1. cadmium monosulfide (CdS) [No. 186]: DFT-r2SCAN computed lowest direct bandgap 1.571 eV [measured: CdS (sphalerite, F-43m): band gap 2.42 eV (298 K)]
2. berlinite aluminium orthophosphate, (0001)-plane biaxial strain: +1%: HSE06@PBE computed lowest direct bandgap 7.423 eV